According to PBE0-D3(BJ)//ωB97X-D3(BJ), Al(C₂H₅)₃ + HBr → Al(C₂H₅)₂Br + C₂H₆ (gas-phase protonolysis) (remark: the same calculation in ωB97M-V missed its lab check on activation energies) has an activation enthalpy at 298 K (from separated reactants, singlet path) of -23.4 kJ/mol.

At the r2SCAN ΔSCF on r2SCAN+rVV10 geometries level, an O atom (bonded to H and C; donating an H bond to O) of intact adsorbed acetic acid on fluorinated ZnO(10-10) surface of wurtzite, 11.9 F per nm² (at a coverage of 0.75/nm²) (remark: its lab check passed, but had no case like this; the surface is metastable, as it has a lower form) shows a core-level O 1s binding energy (from the vacuum level of the adsorbate-free surface, calibrated to one measured line) of 539.39 eV, a core-level O 1s binding-energy shift (relative to the substrate's own line) of 2.21 eV, an initial-state part of the O 1s shift (relative to the substrate's own line) of 0.61 eV and a final-state (screening) part of the O 1s shift (relative to the substrate's own line) of 1.60 eV.

At the optB88-vdW//rev-vdW-DF2 level, the elementary step SiCl₄(ads) → SiCl₃(ads) + Cl(ads) on PF₃-precovered (2.9 nm⁻²) δ-Ni₂Si(100) with Ni termination, indexed in the b < a < c setting (periodic surface cell of 1.05 square nanometres) (remark: the same calculation in rev-vdW-DF2 missed its lab check on clean surfaces' barriers; the layer rearranges into a higher form than its reference, and a lower one may exist; any barrier to entering the layer is left out; the saddle is mainly another motion than the bond's breaking) shows an energy of the transition state relative to the gas-phase reactant of -0.35 eV.

According to r2SCAN ΔSCF on r2SCAN+rVV10 geometries, a C atom (bonded to 3 H and C; one of 2 alike) of intact adsorbed Hf(MeCp)2Me(OMe) on amorphous Al2O3 with 7.2 OH per nm² (coverage 0.45 per nm²) (remark: its lab check passed, but had no case like this; one small patch, and a learned potential made the glass; the surface is metastable, as it has a lower form; a bond of the surface opens) has a core-level C 1s binding energy (from the vacuum level of the adsorbate-free surface, calibrated to one measured line) of 290.02 eV.

At the HSE06 hybrid DFT level, a near-interface H interstitial at Al₂SiO₅ on GaN(0001) (0.3 Å into the GaN from interface 2, the N face, (000-1), of GaN against Al2SiO5, bonded to 1 N at charge +1, bonded to 1 Si at charge -1, Fermi level at the VBM of GaN, against H2 molecules) (remark: one site in one model; the H stays a proton, with its electrons on the stack's own atoms; not checked against measurements) shows a formation energy (charge 0) of 1.73 eV.

At the r2SCAN meta-GGA level, substitutional Sr on the Zr site in monoclinic ZrO₂ [#14] (total magnetic moment 1 μB for q = -1 and 0 μB for q = -2) (remark: one charge is never the lowest (negative U); such values missed their lab check) shows an effective phonon energy (charge -1, along the -1/-2 configuration coordinate) of 31 meV, a relaxation energy (charge -2, from the geometry of charge -1) of 1.41 eV, a Huang Rhys factor (charge -2, from the geometry of charge -1) of 36, an effective phonon energy (charge -2, along the -1/-2 configuration coordinate) of 35 meV and an emission width at 0 K (electron capture at charge -1) of 0.63 eV.

At the rev-vdW-DF2 level, an adlayer of atomic O on Al-terminated NiAl(100) (1.0 nm² cell) (remark: the surface itself rearranges; lies above a mixture of thinner and denser layers in rev-vdW-DF2; may be far too high, as forms that rebuild the surface were set aside) shows a work function (9.0 per nm²) of 4.71 eV, a mean Bader charge per adsorbate (9.0 per nm²) of -1.71 e, a work function (10.0 per nm²) of 4.95 eV and a mean Bader charge per adsorbate (10.0 per nm²) of -1.69 e.

At the HSE06 hybrid DFT level, the complex formed by substitutional Nb on the Hf site and substitutional Y on the Hf site in monoclinic HfO₂ [#14] (charge -1, spin 1/2, about C1 symmetry, nucleus: Y with 7 O at 2.17 to 2.36 Å, part of the defect, 3.3 Å from the atom with the most spin) shows a net spin on the atom (in its Voronoi cell) of 0.000 electrons.

At the r2SCAN meta-GGA level, the complex formed by substitutional Si on the Al site and substitutional Si on the Al site in wurtzite AlN (0 charge state, slightly distorted from Cs to C1 symmetry) shows a bond length Si-N (the shortest at the defect) of 1.710 Å, a mean distance from Si to 3 N neighbours (for the defect's Si with the longer distance to its nearest N) of 1.790 Å and a net spin moment of 0 μB.

According to rev-vdW-DF2//r2SCAN+rVV10, the reaction Pd(NMe3)* + NMe3(g) → Pd(NMe3)2* at a top Pd atom (originally bonded to 4 Cl) on α-PdCl2(110) (1.55 nm² cell) (remark: not checked against measurements; a state may be metastable) has a reaction energy of the ligand's uptake of -0.49 eV.

According to r2SCAN meta-GGA, substitutional Fe on the Ti site in rutile (TiO₂) has a Bader charge of the Fe atom (defect charge +3) of 1.97 e, a Bader charge of the Fe atom (defect charge +1) of 2.01 e, a Bader charge of the Fe atom (defect charge 0) of 1.98 e, a Bader charge of the Fe atom (defect charge -1) of 1.92 e and a Bader charge of the Fe atom (defect charge -2) of 1.62 e.

According to rev-vdW-DF2, the formation of I* and Si* from SiI* on a CoSi₂(110) slab whose termination exposes both Co and Si atoms has a Si-I distance in the transition state (breaking bond) of 3.06 Å, a magnitude of the transition state's imaginary frequency (rigid slab) of 29 cm-1, a net Bader charge on the adsorbate in the transition state of -0.03 e and a zero-point correction to the forward barrier of -0.02 eV.

According to PBEsol ΔSCF on r2SCAN geometries, the complex formed by substitutional Y on the Ca site and a vacancy on the F sublattice in alpha-CaF₂ (charge 0, atom: F with 1 Y at 2.32 Å and 3 Ca at 2.40 to 2.41 Å, 2.3 Å from the defect) (remark: such values missed their lab check, which had only other elements) has a core-level F 1s binding-energy shift (relative to the perfect crystal) of 0.21 eV.

According to PBE0-D3(BJ) on r2SCAN+rVV10 geometries, the reaction La-O + HCl → La-Cl + H-O of one molecule with one La-O bond in amorphous LaAlO3 (at one 2.7 Å bond picked as typical, with the attacked La bonded to 7 O, and the leaving O to 2 Al and 2 La at angles of 77°, 92° and 134° to the bond) (remark: the same calculation in r2SCAN+rVV10 missed its lab check on reaction energies; a learned potential made the glass; other bonds change too; the search is unsure in glasses with a metal; the molecule falls apart with no barrier; the attacked bond doesn't fully break; includes a lasting rearrangement of the glass) has a reaction energy (from the free gas and the empty glass, negative if favourable) of -0.38 eV.

At the r2SCAN+rVV10 level, substitutional Mn on the Bi site in rhombohedral Bi₂Te₃ shows a distance from the Mn atom to its nearest neighbour, Te (charge 0) of 2.76 Å, a displacement of the Mn atom from the lattice site (charge 0) of 0.25 Å, a distance from the Mn atom to its nearest neighbour, Te (charge -1) of 2.89 Å and a displacement of the Mn atom from the lattice site (charge -1) of 0.12 Å.

At the PBE0-D3(BJ)//ωB97X-D3(BJ) level, the entrance complex for the WO₂Cl + GeH₃Cl abstraction channel of the gas-phase WO₂Cl₂ + GeH₃ reaction (doublet state) (remark: not checked against measurements; strong spin-orbit coupling is left out) shows an enthalpy at 298 K relative to the separated reactants of -24.6 kJ/mol.

At the r2SCAN meta-GGA level, the silicon vacancy on the silicon-terminated (101) face of LaSi₂ in the ThSi₂ structure (ideal bulk termination) (remark: not checked against measurements; its lowest form is 2 × Si vacancy plus Si adatom; a lower path may exist; a lower form of the defect may exist; may not be converged with the cell's size; uses lower magnetic states in which it wasn't relaxed; another, rearranged cut of this plane is lower; this ideal face wouldn't be stable in equilibrium) shows a Vineyard attempt frequency (across [010]) of 3.4 THz and a magnitude of the saddle's imaginary frequency (across [010]) of 3.2 THz.

At the DFT (PBEsol) level, zinc blende Al0.67Sc0.33N with Ca on 2.08% of the cation sites and Ti on 2.08% of the cation sites (stress-free, one quasi-random Al30Sc16TiCaN48 cell) (remark: not checked against measurements) shows a lattice constant a of 4.554 Å.

According to LAK on r2SCAN geometries, an O atom (bonded to 2 In, 1 Ga and 1 Zn; 2.88 Å from the defect) at an O vacancy (charge +2; the missing O was bonded to 3 In and 1 Zn; nearest metals Zn at 2.1 Å, In at 2.3 Å, In at 2.4 Å, In at 2.6 Å and Ga at 3.8 Å) in amorphous phase of In-Ga-Zn-O with 3:1:1 cation stoichiometry (remark: such values missed their lab check; a learned potential made the glass) has a quadrupole coupling C_Q of ¹⁷O of 3.14 MHz.

At the LAK on r2SCAN geometries level, a Zn atom (bonded to 4 O; 2.59 Å from the defect) at interstitial H (charge -1; as a hydroxyl; nearest metals Zn at 2.4 Å, Zn at 2.4 Å, Zn at 2.6 Å, Zn at 2.8 Å and In at 2.9 Å) in In-Zn-O in the amorphous phase (In:Zn at. ratio 1:5) (remark: such values missed their lab check; a learned potential made the glass; it may ionize in a larger cell; metals trap two of the electrons, and in HSE06 such forms are almost never as stable as charge +1) shows a quadrupole coupling C_Q of ⁶⁷Zn of 25.2 MHz.

At the LAK on r2SCAN geometries level, O-substituted BAs (F-43m, As-site dopant fraction 6.25%, dopant concentration 2.3×10²¹ cm⁻³) (periodic doping, neutral dopants in a C2v configuration, cell held at the pristine r2SCAN size and shape, no spin-orbit interaction) (remark: not checked against measurements; one dopant per cell can't show mixed charge states) shows a number of free carriers per dopant in the host's bands of 0.00.

According to r2SCAN+rVV10, a bilayer of PtSSe (Se-Pt-S from the bottom) on SnS2 with its upper layer shifted 5/6 of the cell's long diagonal from AbC CbA stacking (sites lettered from the bottom, anions in capitals, strained to a common lattice, AbC AcB is at 1/3) (remark: not checked against measurements) has an energy relative to AbC AcB stacking of 51.28 meV per unit cell, an interlayer spacing between the facing atomic planes of 3.528 Å and an electrostatic potential step (vacuum above minus below) of -788.4 mV.

According to r2SCAN+rVV10, the removal of one surface atom as InF3(g) on initially bare amorphous InGaZnO4, after replacing 3.4 O per nm² by 2 F each (1.16 nm² cell) (remark: not checked against measurements; a rebuilt layer, which a real surface needn't reach; an upper bound; one patch of a glass that a learned potential made) has a removal energy (at the easiest site found, with any ligands taken from the surface) of 5.17 eV.

According to r2SCAN-D4//ωB97X-D3(BJ), gaseous Ni(allyl)(hfac) (name: (allyl)(hexafluoroacetylacetonato)nickel) (remark: not checked against measurements; this method's vertical and adiabatic electronic energies are in an impossible order, so at least one is poor) has an adiabatic ionization energy (the cation is rearranged) of 8.85 eV.

According to r2SCAN+rVV10//rev-vdW-DF2, the reaction Ir(EtCp)(cod)* → Ir(cod)* + (EtCp)* on Ir(111) precovered with 3.7 CO per nm² (1.61 nm² cell, cod: 1,5-cyclooctadiene) (remark: the same calculation in rev-vdW-DF2 missed its lab check on clean surfaces' barriers; the barrier may be too high, as the path starts above the reactants' lowest state; DFT didn't follow the whole path; it binds differently on the clean surface; the clean surface's value is doubtful) has an energy of the transition state less that on the clean surface, both relative to the gas of 0.19 eV.

At the r2SCAN meta-GGA level, the Ti-P complex formed by replacing two Ru atoms with one Ti and one P in Ru [#194] (separated by 2.78 Å, their lattice sites by 2.65 Å, 2 host atoms adjacent to both, 96-site supercell) shows a shortest P-Ru distance of 2.54 Å and a displacement of P off the lattice site of 0.20 Å.

At the PBE0-D3(BJ)//ωB97X-D3(BJ) level, the gas-phase protolysis NbClF4 + HCl → NbCl2F3 + HF (remark: the same calculation in ωB97M-V missed its lab check on transition metals' reaction enthalpies) shows a reaction enthalpy at 298 K of 23.6 kJ/mol.

According to HSE06 ΔSCF on r2SCAN geometries, an In atom (with a share of the trapped electrons; neighbours O at 2.14, 2.15, 2.24, 2.37 and 2.50 Å; nearest metal In at 2.77 Å; 2.98 Å from the defect) at interstitial H (charge -1; as a hydroxyl; nearest metals Ga at 2.4 Å, In at 2.7 Å, In at 2.8 Å, Ga at 2.8 Å and In at 3.0 Å) in In-Ga-O in the amorphous phase (In:Ga at. ratio 2:1) (remark: not checked against measurements; a learned potential made the glass; it may ionize in a larger cell; metals trap two of the electrons, and in HSE06 such forms are almost never as stable as charge +1; without the cell's charged background, about 0.2 eV higher per unit of positive charge) has a core-level In 3d binding-energy shift (relative to its element's mean in the defect-free film) of -0.57 eV.

At the r2SCAN ΔSCF on r2SCAN+rVV10 geometries level, a C atom (bonded to 3 H and Al) of intact adsorbed AlMe2Cl on bare cubic TaN(100), distorted (coverage 0.65 per nm²) (remark: not checked against measurements; the thin slab distorts; the surface is metastable, as it has a lower form; the slab is probably too thin, so it may be 0.4 eV off; the hole is probably overscreened in this small cell) shows a core-level C 1s binding-energy shift (relative to C bonded to 3 H and Al in gaseous AlMe2Cl, after adding the adsorbate-free surface's work function) of -2.00 eV and a final-state (screening) part of the C 1s shift (relative to C bonded to 3 H and Al in gaseous AlMe2Cl, after adding the adsorbate-free surface's work function) of -1.55 eV.

According to PBEsol on r2SCAN geometries, migration of the Be interstitial in TiN [#225] (remark: not checked against measurements) has a migration barrier (in all three dimensions) of 2.04 eV and a solution energy at the highest saddle (against bulk Be) of 5.80 eV.

At the r2SCAN meta-GGA level, ScAl₃ [#221] (AuCu₃-type structure, shear strain on (001) in [100], with all other stresses allowed to relax) shows a distance between the Al-Al neighbours that the load stretches most (at 0% shear strain) of 2.887 Å, a distance between the Al-Al neighbours that the load stretches most (at 1.4% shear strain) of 2.908 Å, a distance between the Al-Al neighbours that the load stretches most (at 3.5% shear strain) of 2.940 Å, a distance between the Al-Al neighbours that the load stretches most (at 7% shear strain) of 3.000 Å, a distance between the Al-Al neighbours that the load stretches most (at 10.5% shear strain) of 3.069 Å and a distance between the Al-Al neighbours that the load stretches most (at 14% shear strain) of 3.149 Å.

At the r2SCAN with half a core hole level, an O atom (neighbours In at 2.09 Å (which has 5 O), In at 2.13 Å (6 O), In at 2.27 Å (6 O), Zn at 2.30 Å (5 O)) in In-Zn-O in the amorphous phase (In:Zn at. ratio 1:2) (defect-free, melt-quenched sample 2, broadened by 1 eV, energy scale aligned to the experimental peak of ZnO) (remark: such values missed their lab check; a learned potential made the glass) shows an onset of the O K-edge absorption (where the cross-section reaches 0.25 Mb) of 531.37 eV, a centroid of the O K-edge absorption (over 528 to 548 eV) of 538.17 eV, a peak energy of the O K-edge absorption (1st of 3 peaks) of 533.7 eV, a peak energy of the O K-edge absorption (2nd of 3 peaks) of 537.3 eV and a peak energy of the O K-edge absorption (3rd of 3 peaks) of 539.6 eV.